DFT results

formula  case  method  remark  result
amorphous SiO2 with 4.1 OH per nm²  etch step (*O)3Si(OH) + HCl(g) → (*O)3SiCl + H2O(g) (HCl replacing OH), at a site where one Si atom starts bonded to O at 1.60, O at 1.63, O at 1.64, O at 1.64 Å, 1.45 nm² cell  transition-state theory on HSE06-D3(BJ)//r2SCAN+rVV10  r2SCAN+rVV10 missed its lab check on barriers; one patch of a glass that a learned potential made; one site of one small amorphous model; the surface is metastable, as it has a lower form  log10 of the pseudo-first-order rate constant in s⁻¹ per free site, from the gas at 1 Torr and 25 °C -12.1; log10 of the pseudo-first-order rate constant in s⁻¹ per free site, from the gas at 1 Torr and 250 °C -6.0; log10 of the pseudo-first-order rate constant in s⁻¹ per free site, from the gas at 1 Torr and 600 °C -2.7; log10 of the rate coefficient in s⁻¹ for crossing the activation barrier from the adsorbed state, 25 °C -7.7; log10 of the rate coefficient in s⁻¹ for crossing the activation barrier from the adsorbed state, 250 °C 0.7; log10 of the rate coefficient in s⁻¹ for crossing the activation barrier from the adsorbed state, 600 °C 5.2
clean Ge(001)-(2×1) surface  reaction SiHCl3(g) → SiCl3* + H* (dissociative adsorption) at neighbouring atoms of two dimers in one row (bare Ge and bare Ge), 2.56 nm² cell  transition-state theory on HSE06-D3(BJ)//r2SCAN+rVV10  r2SCAN+rVV10 missed its lab check on barriers  lg(r/s⁻¹) per free surface site, gas → TS, 1 Torr, 300 °C 1.8; lg(r/s⁻¹) per free surface site, gas → TS, 1 Torr, 400 °C 1.7; lg(r/s⁻¹) per free surface site, gas → TS, 1 Torr, 500 °C 1.6; lg(k/s⁻¹), adsorbed state → TS, at 300 °C 8.0; lg(k/s⁻¹), adsorbed state → TS, at 400 °C 8.6; lg(k/s⁻¹), adsorbed state → TS, at 500 °C 9.0
Si(111) whose top-layer Si atoms each carry one H  etch step I(g) → I (on the site's own Ge), with the surface's Ge-I parted (the first reaction of I• near the Ge-Si back bond of (*Si)GeI3), 1.15 nm² cell  transition-state theory on HSE06-D3(BJ)//r2SCAN+rVV10 with a CCSD(T) cluster correction  this method missed its lab check on barriers; a barrierless path may exist; another bond may react more easily; its electronic state is in doubt; semilocal DFT tends to lower or remove radicals' barriers; without the halogen atom's spin-orbit coupling  log10 of the pseudo-first-order rate constant in s⁻¹ per free site, from the gas at 1 Torr and 25 °C -11.5; log10 of the pseudo-first-order rate constant in s⁻¹ per free site, from the gas at 1 Torr and 250 °C -4.8; log10 of the pseudo-first-order rate constant in s⁻¹ per free site, from the gas at 1 Torr and 600 °C -1.3
β-Si3N4 (0001) surface with NH2 and NH densities of 6.0 and 6.0 nm⁻², respectively  reaction N-H* + SiCl4 → N-SiCl3* + HCl (first ligand exchange), 1.50 nm² cell  transition-state theory on r2SCAN+rVV10  this method missed its lab check on barriers; a lower path may exist  lg(r/s⁻¹) per free surface site, gas → TS, 1 Torr, 100 °C 2.9; lg(r/s⁻¹) per free surface site, gas → TS, 1 Torr, 200 °C 2.3; lg(r/s⁻¹) per free surface site, gas → TS, 1 Torr, 300 °C 2.0; lg(r/s⁻¹) per free surface site, gas → TS, 1 Torr, 400 °C 1.8; lg(k/s⁻¹), adsorbed state → TS, at 100 °C 10.3; lg(k/s⁻¹), adsorbed state → TS, at 200 °C 10.8